aqueous cleavage of the Si-N bond of Si(SiH3)2(NH2)-NHSiH3 (a cluster model of silicon-rich nitride) by F⁻, microsolvated by 3 extra waters, 1 mol/L etchant, associative route
functional: LC-ωPBE-D3(BJ)/SMD//B3LYP-D4
remark: this method missed its lab check
Gibbs energy of the reactant complex relative to the separated reactants (25 °C): 29.2 kJ/mol
Gibbs energy of the first transition state relative to the separated reactants (Si-F forms, 25 °C): 45.8 kJ/mol
Gibbs energy of the first intermediate relative to the separated reactants (adduct, 25 °C): 47.2 kJ/mol
Gibbs energy of the second transition state relative to the separated reactants (H transfer, 25 °C): 73.6 kJ/mol
Gibbs energy of the second intermediate relative to the separated reactants (adduct, 25 °C): 75.5 kJ/mol
Gibbs energy of the product complex relative to the separated reactants (25 °C): 25.1 kJ/mol

cleavage of the Si–O bond in Si(CH$_3$)(OH)$_2$-OSiH$_3$, a molecular model of low-k organosilicate glass, by the HF$_2$⁻ ion in water, microsolvated by 2 extra waters, 1 mol/L etchant, associative route
functional: DLPNO-CCSD(T)/CBS//B3LYP-D4 plus ωB97M-V/SMD solvation
remark: this method missed its lab check
Gibbs energy of the reactant complex relative to the separated reactants (25 °C): 14.6 kJ/mol
Gibbs energy of the first transition state relative to the separated reactants (Si-F forms, 25 °C): 59.3 kJ/mol
Gibbs energy of the intermediate relative to the separated reactants (adduct, 25 °C): 46.9 kJ/mol
Gibbs energy of the second transition state relative to the separated reactants (Si-O breaks and H transfer, 25 °C): 55.2 kJ/mol
Gibbs energy of the product complex relative to the separated reactants (25 °C): 10.4 kJ/mol

H$_3$PO$_4$-promoted hydrolytic Si-H bond rupture in the Si(GeH$_3$)$_3$-H cluster of SiGe in water, explicit solvation by 3 extra waters, 1 molar etchant, direct channel, not via an adduct
functional: LC-ωPBE-D3(BJ)/SMD//B3LYP-D4
remark: this method missed its lab check
Gibbs energy of the reactant complex relative to the separated reactants (25 °C): 27.9 kJ/mol
Gibbs energy of the transition state relative to the separated reactants (Si-O forms, Si-H breaks and 4 H transfers, 25 °C): 142.7 kJ/mol
Gibbs energy of the product complex relative to the separated reactants (25 °C): -7.2 kJ/mol

hydrolytic cleavage of the indium–nitrogen bond of the InN model compound In(NH$_2$)$_2$(NH$_3$)-NHIn(NH$_2$)$_2$(NH$_3$) by H$_3$O⁺ in aqueous acid, hydrolysis reaction, 3 additional explicit waters, etchant concentration 1 mol/L
functional: r2SCAN-D4/SMD//B3LYP-D4
remark: this method missed its lab check; includes the metal's uptake of water; the metal may hold too few waters; forms with a further bridge, which can be much lower, were left out
Gibbs energy of the reactant complex relative to the separated reactants (25 °C): -359.5 kJ/mol
Gibbs energy of the transition state relative to the separated reactants (In-N breaks, 25 °C): -283.6 kJ/mol
Gibbs energy of the product complex relative to the separated reactants (25 °C): -317.5 kJ/mol

HF attack on a SiF$_3$-OSi(OH)$_3$ cluster representing SiO$_2$ with Si–O bond rupture in aqueous medium, microsolvated by 4 extra waters, 1 mol/L etchant, associative route
functional: ωB97M-V/C-PCM//B3LYP-D4
remark: this method missed its lab check
Gibbs energy of the reactant complex relative to the separated reactants (25 °C): 21.9 kJ/mol
Gibbs energy of the first transition state relative to the separated reactants (Si-F forms and H transfer, 25 °C): 35.9 kJ/mol
Gibbs energy of the first intermediate relative to the separated reactants (adduct, 25 °C): -1.0 kJ/mol
Gibbs energy of the second transition state relative to the separated reactants (Si-O forms, 25 °C): 22.2 kJ/mol
Gibbs energy of the second intermediate relative to the separated reactants (adduct, 25 °C): 13.3 kJ/mol
Gibbs energy of the third intermediate relative to the separated reactants (adduct, 25 °C): 0.6 kJ/mol

the aqueous cleavage of the Ge-O bond of Ge(OH)3-OGe(OH)3 (a cluster model of GeO2) by HF2⁻, no further explicit waters, etchant at 1 mol/L, associative path
functional: LC-ωPBE-D3(BJ)/SMD//B3LYP-D4
remark: this method missed its lab check; with so few waters the separated reactants lie too high, so the etchant seems too reactive
Gibbs energy of the reactant complex relative to the separated reactants (25 °C): -11.2 kJ/mol
Gibbs energy of the first transition state relative to the separated reactants (Ge-F forms, 25 °C): 5.7 kJ/mol
Gibbs energy of the intermediate relative to the separated reactants (adduct, 25 °C): -4.8 kJ/mol
Gibbs energy of the product complex relative to the separated reactants (25 °C): -28.5 kJ/mol

aqueous cleavage of the Ge-Ge bond of Ge(OGeH3)2(GeH3)-GeH3 (a cluster model of germanium under its native oxide) by F⁻, explicit solvation by 3 extra waters, 1 molar etchant, direct channel, not via an adduct
functional: PBE0-D3(BJ)/SMD//B3LYP-D4
remark: this method missed its lab check
Gibbs energy of the reactant complex relative to the separated reactants (25 °C): 36.0 kJ/mol
Gibbs energy of the first intermediate relative to the separated reactants (with the bond broken and a new group on the center, 25 °C): 108.8 kJ/mol
Gibbs energy of the second intermediate relative to the separated reactants (with the bond broken and a new group on the center, 25 °C): 121.9 kJ/mol
Gibbs energy of the third transition state relative to the separated reactants (H transfer, 25 °C): 126.0 kJ/mol
Gibbs energy of the product complex relative to the separated reactants (25 °C): 47.2 kJ/mol

the aqueous cleavage of the Si-H bond of Si(SiH3)F2-H (a cluster model of silicon) by HF2⁻ with NH4⁺, 3 further explicit waters, etchant at 1 mol/L, its parts already together, associative path
functional: ωB97M-V/SMD//B3LYP-D4
remark: this method missed its lab check
Gibbs energy of the reactant complex relative to the separated reactants (25 °C): 22.7 kJ/mol
Gibbs energy of the first intermediate relative to the separated reactants (adduct, 25 °C): -5.1 kJ/mol
Gibbs energy of the second transition state relative to the separated reactants (Si-F forms and H transfer, 25 °C): 25.7 kJ/mol
Gibbs energy of the second intermediate relative to the separated reactants (adduct, 25 °C): 22.3 kJ/mol
Gibbs energy of the third transition state relative to the separated reactants (Si-H breaks and H transfer, 25 °C): 32.5 kJ/mol
Gibbs energy of the product complex relative to the separated reactants (25 °C): -119.9 kJ/mol

silicon nitride wet-etch step in which aqueous HF with H$_3$PO$_4$ breaks the Si-N bond of the model cluster Si(OH)F$_2$-NHSiH$_3$, associative reaction path, 1 M etchant as a preformed complex, 3 added explicit waters
functional: ωB97M-V/C-PCM//B3LYP-D4
remark: this method missed its lab check
Gibbs energy of the reactant complex relative to the separated reactants (25 °C): 30.8 kJ/mol
Gibbs energy of the first transition state relative to the separated reactants (Si-F forms, 25 °C): 51.2 kJ/mol
Gibbs energy of the first intermediate relative to the separated reactants (adduct, 25 °C): 9.2 kJ/mol
Gibbs energy of the second transition state relative to the separated reactants (H transfer, 25 °C): 26.7 kJ/mol
Gibbs energy of the second intermediate relative to the separated reactants (adduct, 25 °C): -15.4 kJ/mol
Gibbs energy of the product complex relative to the separated reactants (25 °C): -43.7 kJ/mol

the aqueous cleavage of the Si-C bond of SiF3-CH2F (a cluster model of a low-k film, as made or after a plasma) by OH⁻, 3 further explicit waters, etchant at 1 mol/L, associative path
functional: PBE0-D3(BJ)/SMD//B3LYP-D4
remark: this method missed its lab check
Gibbs energy of the reactant complex relative to the separated reactants (25 °C): 30.8 kJ/mol
Gibbs energy of the intermediate relative to the separated reactants (adduct, 25 °C): -73.2 kJ/mol
Gibbs energy of the second transition state relative to the separated reactants (Si-O forms, Si-C breaks and H transfer, 25 °C): 60.3 kJ/mol
Gibbs energy of the product complex relative to the separated reactants (25 °C): -169.3 kJ/mol

aqueous cleavage of the Si-As bond of SiH2(OH)-AsH2 (a cluster model of arsenic-doped silicon) by water (helped by NH3), microsolvated by 3 extra waters, 1 mol/L etchant, associative route
functional: LC-ωPBE-D3(BJ)/SMD//B3LYP-D4
remark: this method missed its lab check
Gibbs energy of the reactant complex relative to the separated reactants (25 °C): 15.6 kJ/mol
Gibbs energy of the first transition state relative to the separated reactants (Si-O forms and H transfer, 25 °C): 46.6 kJ/mol
Gibbs energy of the first intermediate relative to the separated reactants (adduct, 25 °C): 38.3 kJ/mol
Gibbs energy of the second transition state relative to the separated reactants (Si-As breaks, 25 °C): 41.8 kJ/mol
Gibbs energy of the second intermediate relative to the separated reactants (with the bond broken and a new group on the center, 25 °C): 10.8 kJ/mol
Gibbs energy of the third transition state relative to the separated reactants (H transfer, 25 °C): 23.6 kJ/mol

HF attack on a Hf(OH)$_3$-OHf(OH)$_3$ cluster representing HfO$_2$ with Hf–O bond rupture in aqueous medium, no extra explicit H2O, [etchant] = 1 M, pathway where the new group coordinates to the metal first
functional: ωB97M-V/SMD//B3LYP-D4
remark: this method missed its lab check; includes the metal's uptake of water; the metal may hold too few waters; forms with a further bridge, which can be much lower, were left out
Gibbs energy of the reactant complex relative to the separated reactants (25 °C): -15.3 kJ/mol
Gibbs energy of the first transition state relative to the separated reactants (Hf-F forms and H transfer, 25 °C): -9.5 kJ/mol
Gibbs energy of the first intermediate relative to the separated reactants (with the bond whole and a new group other than water on the metal, 25 °C): -85.5 kJ/mol
Gibbs energy of the second transition state relative to the separated reactants (H transfer, 25 °C): -17.2 kJ/mol
Gibbs energy of the second intermediate relative to the separated reactants (with the bond whole and a new group other than water on the metal, 25 °C): -69.0 kJ/mol
Gibbs energy of the product complex relative to the separated reactants (25 °C): -20.8 kJ/mol

Si-Si bond cleavage in Si(SiH$_3$)F$_2$-SiH$_3$ (a cluster model of silicon) by F⁻ in aqueous solution, no added explicit waters, c(etchant) = 1 mol dm⁻³, via an associative pathway
functional: ωB97M-V/C-PCM//B3LYP-D4
remark: this method missed its lab check; with so few waters the separated reactants lie too high, so the etchant seems too reactive
Gibbs energy of the reactant complex relative to the separated reactants (25 °C): 16.4 kJ/mol
Gibbs energy of the intermediate relative to the separated reactants (adduct, 25 °C): -94.5 kJ/mol
Gibbs energy of the product complex relative to the separated reactants (25 °C): -31.3 kJ/mol

the aqueous oxidation of the Si-Ge bond of SiF3-Ge(SiH3)3 (a cluster model of SiGe) by HO2⁻, 3 further explicit waters, etchant at 1 mol/L, multistep oxidation
functional: ωB97M-V/C-PCM//B3LYP-D4
remark: this method missed its lab check
Gibbs energy of the reactant complex relative to the separated reactants (25 °C): 18.1 kJ/mol
Gibbs energy of the intermediate relative to the separated reactants (adduct, 25 °C): -64.8 kJ/mol
Gibbs energy of the second transition state relative to the separated reactants (Ge-O forms, Si-Ge breaks, O-O breaks and H transfer, 25 °C): -29.0 kJ/mol
Gibbs energy of the product complex relative to the separated reactants (25 °C): -512.0 kJ/mol

Si–H bond of Si(CH$_3$)$_3$–H, a cluster model of hydrogen-rich SiC or SiCO, cleaved by HF$_2$⁻ in water, explicit solvation by 3 extra waters, 1 molar etchant, direct channel, not via an adduct
functional: r2SCAN-D4/SMD//B3LYP-D4
remark: this method missed its lab check
Gibbs energy of the reactant complex relative to the separated reactants (25 °C): 24.0 kJ/mol
Gibbs energy of the transition state relative to the separated reactants (Si-F forms, Si-H breaks and H transfer, 25 °C): 88.3 kJ/mol
Gibbs energy of the product complex relative to the separated reactants (25 °C): -58.7 kJ/mol

neutral aqueous hydrolysis of Al(NH$_2$)$_2$(NH$_3$)–NHAl(NH$_2$)$_2$(NH$_3$) (a cluster mimicking AlN) at the Al–N bond, 3 extra explicit H2O, pure water, hydrolysis reaction
functional: LC-ωPBE-D3(BJ)/SMD//B3LYP-D4
remark: this method missed its lab check; includes the metal's uptake of water; the metal may hold too few waters; forms with a further bridge, which can be much lower, were left out
Gibbs energy of the reactant complex relative to the separated reactants (25 °C): -206.9 kJ/mol
Gibbs energy of the transition state relative to the separated reactants (Al-N breaks, 25 °C): -171.4 kJ/mol
Gibbs energy of the product complex relative to the separated reactants (25 °C): -218.4 kJ/mol

the aqueous cleavage of the Zr-O bond of Zr(OH)3-OZr(OH)3 (a cluster model of ZrO2) by H3PO4, 4 further explicit waters, etchant at 1 mol/L, a path on which the metal first binds the new group
functional: r2SCAN-D4/SMD//B3LYP-D4
remark: this method missed its lab check; includes the metal's uptake of water; the metal may hold too few waters; forms with a further bridge, which can be much lower, were left out
Gibbs energy of the reactant complex relative to the separated reactants (25 °C): -116.3 kJ/mol
Gibbs energy of the first transition state relative to the separated reactants (Zr-O forms, 25 °C): -87.1 kJ/mol
Gibbs energy of the first intermediate relative to the separated reactants (with the bond whole and a new group other than water on the metal, 25 °C): -125.1 kJ/mol
Gibbs energy of the second intermediate relative to the separated reactants (with the bond whole and a new group other than water on the metal, 25 °C): -101.4 kJ/mol
Gibbs energy of the third transition state relative to the separated reactants (Zr-O breaks, 25 °C): -75.6 kJ/mol
Gibbs energy of the product complex relative to the separated reactants (25 °C): -107.5 kJ/mol

aqueous Si-O bond breaking by two HF etchant molecules in the Si(CH$_3$)$_2$(OH)-OSi(OH)$_3$ cluster model of low-k carbon-doped oxide, associative reaction path, 1 M etchant as a preformed complex, 3 added explicit waters
functional: LC-ωPBE-D3(BJ)/SMD//B3LYP-D4
remark: this method missed its lab check
Gibbs energy of the reactant complex relative to the separated reactants (25 °C): 17.9 kJ/mol
Gibbs energy of the first transition state relative to the separated reactants (Si-F forms, 25 °C): 70.7 kJ/mol
Gibbs energy of the intermediate relative to the separated reactants (adduct, 25 °C): 48.3 kJ/mol
Gibbs energy of the second transition state relative to the separated reactants (Si-O breaks and 2 H transfers, 25 °C): 68.5 kJ/mol
Gibbs energy of the product complex relative to the separated reactants (25 °C): 18.4 kJ/mol

cleavage of the Si–O bond in the Ti silicate model cluster SiF$_3$-OTi(OH)$_3$ by aqueous HF, microsolvated by 3 extra waters, 1 mol/L etchant, associative route
functional: r2SCAN-D4/SMD//B3LYP-D4
remark: this method missed its lab check; includes the metal's uptake of water; the metal may hold too few waters; forms with a further bridge, which can be much lower, were left out
Gibbs energy of the reactant complex relative to the separated reactants (25 °C): 7.1 kJ/mol
Gibbs energy of the first transition state relative to the separated reactants (Si-F forms, 25 °C): 7.9 kJ/mol
Gibbs energy of the first intermediate relative to the separated reactants (adduct, 25 °C): -21.7 kJ/mol
Gibbs energy of the second transition state relative to the separated reactants (2 H transfers, 25 °C): 20.8 kJ/mol
Gibbs energy of the second intermediate relative to the separated reactants (adduct, 25 °C): 3.5 kJ/mol
Gibbs energy of the third transition state relative to the separated reactants (Si-O forms, 25 °C): 6.0 kJ/mol

H$_3$PO$_4$ attack on a SiF$_3$-OSiH$_3$ cluster representing SiO$_2$ with Si–O bond rupture in aqueous medium, no added explicit waters, c(etchant) = 1 mol dm⁻³, via an associative pathway
functional: DLPNO-CCSD(T)/CBS//B3LYP-D4 plus ωB97M-V/SMD solvation
remark: this method missed its lab check
Gibbs energy of the reactant complex relative to the separated reactants (25 °C): 26.0 kJ/mol
Gibbs energy of the first transition state relative to the separated reactants (Si-O forms, 25 °C): 34.8 kJ/mol
Gibbs energy of the first intermediate relative to the separated reactants (adduct, 25 °C): 29.7 kJ/mol
Gibbs energy of the second intermediate relative to the separated reactants (adduct, 25 °C): 53.2 kJ/mol
Gibbs energy of the third transition state relative to the separated reactants (Si-O breaks, 25 °C): 62.0 kJ/mol
Gibbs energy of the product complex relative to the separated reactants (25 °C): 44.0 kJ/mol

hydrolytic Si–N scission mediated by aqueous NH$_3$ in a Si(NH$_2$)(OH)$_2$-N(SiH$_3$)$_2$ cluster representing silicon nitride, microsolvated by 3 extra waters, 1 mol/L etchant, associative route
functional: LC-ωPBE-D3(BJ)/SMD//B3LYP-D4
remark: this method missed its lab check
Gibbs energy of the reactant complex relative to the separated reactants (25 °C): 10.8 kJ/mol
Gibbs energy of the first transition state relative to the separated reactants (Si-O forms and H transfer, 25 °C): 53.4 kJ/mol
Gibbs energy of the first intermediate relative to the separated reactants (adduct, 25 °C): 49.3 kJ/mol
Gibbs energy of the second transition state relative to the separated reactants (H transfer, 25 °C): 61.2 kJ/mol
Gibbs energy of the second intermediate relative to the separated reactants (adduct, 25 °C): 6.6 kJ/mol
Gibbs energy of the third intermediate relative to the separated reactants (adduct, 25 °C): 59.5 kJ/mol

breaking of the Ta-O bond in a cluster model of Ta$_2$O$_5$, TaO(OH)$_2$-OTaO(OH)$_2$, on reaction with F⁻ in the aqueous phase, microsolvated by 3 extra waters, 1 mol/L etchant, metal binds the entering ligand first
functional: PBE0-D3(BJ)/SMD//B3LYP-D4
remark: this method missed its lab check; includes the metal's uptake of water; the metal may hold too few waters; forms with a further bridge, which can be much lower, were left out
Gibbs energy of the reactant complex relative to the separated reactants (25 °C): -47.2 kJ/mol
Gibbs energy of the first transition state relative to the separated reactants (Ta-F forms, 25 °C): -36.5 kJ/mol
Gibbs energy of the intermediate relative to the separated reactants (with the bond whole and a new group other than water on the metal, 25 °C): -88.0 kJ/mol
Gibbs energy of the second transition state relative to the separated reactants (Ta-O breaks, 25 °C): -31.5 kJ/mol

neutral aqueous hydrolysis of SiF$_3$–OSiH$_3$ (a cluster mimicking SiO$_2$) at the Si–O bond, associative route in pure H₂O, 2 explicit waters in addition to the reactants
functional: PBE0-D3(BJ)/SMD//B3LYP-D4
remark: this method missed its lab check
Gibbs energy of the reactant complex relative to the separated reactants (25 °C): 23.4 kJ/mol
Gibbs energy of the first intermediate relative to the separated reactants (adduct, 25 °C): 8.3 kJ/mol
Gibbs energy of the second transition state relative to the separated reactants (H transfer, 25 °C): 28.3 kJ/mol
Gibbs energy of the second intermediate relative to the separated reactants (adduct, 25 °C): 13.8 kJ/mol
Gibbs energy of the third transition state relative to the separated reactants (H transfer, 25 °C): 25.1 kJ/mol
Gibbs energy of the third intermediate relative to the separated reactants (adduct, 25 °C): 26.7 kJ/mol

HF-induced Ge-Ge bond breaking in Ge(GeH$_3$)(OH)$_2$-GeH$_3$ (a germanium cluster model) in water, microsolvated by 4 extra waters, 1 mol/L etchant, associative route
functional: r2SCAN-D4/SMD//B3LYP-D4
remark: this method missed its lab check
Gibbs energy of the reactant complex relative to the separated reactants (25 °C): 10.7 kJ/mol
Gibbs energy of the first intermediate relative to the separated reactants (adduct, 25 °C): 40.3 kJ/mol
Gibbs energy of the second transition state relative to the separated reactants (Ge-Ge breaks, 25 °C): 121.4 kJ/mol
Gibbs energy of the second intermediate relative to the separated reactants (with the bond broken and a new group on the center, 25 °C): 114.1 kJ/mol
Gibbs energy of the product complex relative to the separated reactants (25 °C): 0.1 kJ/mol

the aqueous cleavage of the Si-O bond of Si(CH3)2-O in the ring Si(CH3)2O(SiH2O)3 (a cluster model of a low-k organosilicate) by F⁻, 3 further explicit waters, etchant at 1 mol/L, associative path
functional: ωB97M-V/SMD//B3LYP-D4
remark: this method missed its lab check
Gibbs energy of the reactant complex relative to the separated reactants (25 °C): 41.8 kJ/mol
Gibbs energy of the first transition state relative to the separated reactants (Si-F forms, 25 °C): 62.2 kJ/mol
Gibbs energy of the intermediate relative to the separated reactants (adduct, 25 °C): 58.7 kJ/mol
Gibbs energy of the second transition state relative to the separated reactants (Si-O breaks, 25 °C): 78.4 kJ/mol
Gibbs energy of the product complex relative to the separated reactants (25 °C): 55.5 kJ/mol

Si-C bond of SiF$_3$-C$_2$H$_5$ cleaved by water in aqueous solution (a cluster model of an as-made or plasma-treated low-k film), associative route in pure H₂O, 3 explicit waters in addition to the reactants
functional: ωB97M-V/C-PCM//B3LYP-D4
remark: this method missed its lab check
Gibbs energy of the reactant complex relative to the separated reactants (25 °C): 30.6 kJ/mol
Gibbs energy of the intermediate relative to the separated reactants (adduct, 25 °C): 37.6 kJ/mol
Gibbs energy of the second transition state relative to the separated reactants (Si-C breaks and 2 H transfers, 25 °C): 156.5 kJ/mol
Gibbs energy of the product complex relative to the separated reactants (25 °C): -64.1 kJ/mol

the aqueous cleavage of the Si-N bond of Si(OSiH3)2(OH)-NHSiH3 (a cluster model of silicon oxynitride) by HF, 3 further explicit waters, etchant at 1 mol/L, associative path
functional: LC-ωPBE-D3(BJ)/SMD//B3LYP-D4
remark: this method missed its lab check
Gibbs energy of the reactant complex relative to the separated reactants (25 °C): 19.6 kJ/mol

Si–N bond cleavage by aqueous HF$_2$⁻ in the silicon nitride cluster model SiF$_3$-N(SiH$_3$)$_2$, 1 explicit waters beyond the reactants, c(etchant) = 1 mol/L, associative
functional: DLPNO-CCSD(T)/CBS//B3LYP-D4 plus ωB97M-V/SMD solvation
remark: this method missed its lab check; with so few waters the separated reactants lie too high, so the etchant seems too reactive
Gibbs energy of the reactant complex relative to the separated reactants (25 °C): 40.7 kJ/mol
Gibbs energy of the first intermediate relative to the separated reactants (adduct, 25 °C): -23.1 kJ/mol
Gibbs energy of the second transition state relative to the separated reactants (Si-O forms and 2 H transfers, 25 °C): 26.3 kJ/mol
Gibbs energy of the second intermediate relative to the separated reactants (adduct, 25 °C): -22.2 kJ/mol
Gibbs energy of the third transition state relative to the separated reactants (Si-N breaks, 25 °C): -24.7 kJ/mol
Gibbs energy of the product complex relative to the separated reactants (25 °C): -66.7 kJ/mol

H$_3$PO$_4$ attack on a Zn(OH)(H$_2$O)$_2$-SeH cluster representing ZnSe with Zn–Se bond rupture in aqueous medium, microsolvated by 3 extra waters, 1 mol/L etchant, metal binds the entering ligand first
functional: LC-ωPBE-D3(BJ)/SMD//B3LYP-D4
remark: this method missed its lab check; includes the metal's uptake of water; the metal may hold too few waters
Gibbs energy of the reactant complex relative to the separated reactants (25 °C): -39.3 kJ/mol
Gibbs energy of the first transition state relative to the separated reactants (Zn-O forms, 25 °C): -19.8 kJ/mol
Gibbs energy of the intermediate relative to the separated reactants (with the bond whole and a new group other than water on the metal, 25 °C): -55.9 kJ/mol
Gibbs energy of the second transition state relative to the separated reactants (Zn-Se breaks, 25 °C): -0.9 kJ/mol
Gibbs energy of the product complex relative to the separated reactants (25 °C): -15.7 kJ/mol

the aqueous cleavage of the Si-O bond of Si(OSiH3)(OH)F-OSiH3 (a cluster model of SiO2) by H2F3⁻, 3 further explicit waters, etchant at 1 mol/L, associative path
functional: LC-ωPBE-D3(BJ)/SMD//B3LYP-D4
remark: this method missed its lab check
Gibbs energy of the reactant complex relative to the separated reactants (25 °C): 21.2 kJ/mol
Gibbs energy of the first transition state relative to the separated reactants (Si-F forms, 25 °C): 41.4 kJ/mol
Gibbs energy of the first intermediate relative to the separated reactants (adduct, 25 °C): 24.8 kJ/mol
Gibbs energy of the second intermediate relative to the separated reactants (adduct, 25 °C): 39.1 kJ/mol
Gibbs energy of the third transition state relative to the separated reactants (Si-O breaks, 25 °C): 48.1 kJ/mol
Gibbs energy of the product complex relative to the separated reactants (25 °C): 7.0 kJ/mol

the aqueous cleavage of the Si-N bond of Si(OH)3-NHSiH3 (a cluster model of silicon nitride) by HF, 4 further explicit waters, etchant at 1 mol/L, associative path
functional: r2SCAN-D4/SMD//B3LYP-D4
remark: this method missed its lab check
Gibbs energy of the reactant complex relative to the separated reactants (25 °C): 11.9 kJ/mol
Gibbs energy of the first transition state relative to the separated reactants (Si-F forms, 25 °C): 43.8 kJ/mol
Gibbs energy of the intermediate relative to the separated reactants (adduct, 25 °C): -11.0 kJ/mol
Gibbs energy of the second transition state relative to the separated reactants (Si-N breaks, 25 °C): -1.7 kJ/mol
Gibbs energy of the product complex relative to the separated reactants (25 °C): -41.1 kJ/mol

Ti–O bond cleavage in Ti(OH)$_3$-OTi(OH)$_3$ (a cluster model of TiO$_2$) by OH⁻ in aqueous solution, hydrolysis reaction, 2 additional explicit waters, etchant concentration 1 mol/L
functional: r2SCAN-D4/SMD//B3LYP-D4
remark: this method missed its lab check; includes the metal's uptake of water; the metal may hold too few waters; forms with a further bridge, which can be much lower, were left out
Gibbs energy of the reactant complex relative to the separated reactants (25 °C): -59.1 kJ/mol
Gibbs energy of the transition state relative to the separated reactants (Ti-O breaks, 25 °C): -14.9 kJ/mol
Gibbs energy of the product complex relative to the separated reactants (25 °C): -29.7 kJ/mol